At the r²SCAN-D4//PBE0-D3(BJ) level, the gas-phase reaction SF2 → SF + F (remark: not checked against measurements) shows a bond strength as the dissociation enthalpy at T = 298 K of 371.0 kJ mol⁻¹.
According to HSE06-D3(BJ)//r²SCAN+rVV10, MoCl5 adsorbed on a full inhibitor layer of CF3C2H4SH (bound by CF3C2H4SH + OH* → C3H4SF3* + H2O; 2.7 per nm²), less one molecule per cell, on a-Al<sub>2</sub>O<sub>3</sub> with an OH site density of 7.2 sites/nm² (1.11 nm² cell) (remark: not checked against measurements; one patch of a glass that a learned potential made; the slab has a lower form) has a molecular adsorption energy (negative if bound) of -2.03 eV.